C₇Si₆Ti (Imm2), Ge substitutional on Si (Ge_Si) (site 1 of 3), 16.7% Ge by HISS => calculated widest gap near the Fermi level 2.260 eV, calculated gap between filled and empty levels 2.260 eV